Simulation summary

Within PBEsol ΔSCF on r2SCAN+rVV10 geometries, a surface Mo atom (bonded to 10 Mo, and to 2 C of the adsorbate; 0.2 Å above the adsorbate-free surface's top heavy atom; one of 2 alike) beside intact adsorbed tricarbonyl(2,3-dimethylbutadiene)ruthenium on bare Mo(110) (coverage 0.89 per nm²) (remark: its lab check passed, but had no case like this; at best metastable, as a reacted form is lower) is found to have a core-level Mo 3d5/2 binding energy (from the Fermi level, calibrated to one measured line) of 227.90 eV and a core-level Mo 3d5/2 binding-energy shift (relative to the substrate's own line) of 0.00 eV.